DFT results

We ran one-shot HSE06 on r2SCAN+rVV10 orbitals and geometries on a slab model of the tetragonal Hf0.5Zr0.5O2 (101) surface (P42/nmc, free-standing, 6 cation layers) (indexed on a 3.6 × 3.6 × 5.2 Å cell, Hf and Zr in alternate planes, bare, doped with 1 Zn for Hf and 1 O vacancy per 45 Å² cell, dopants in the second cation layer) (remark: not checked against measurements; the doped film is only metastable) and found that its E_sol relative to wurtzite ZnO (taken up) and monoclinic HfO2 (given off) is 0.290 eV per Zn.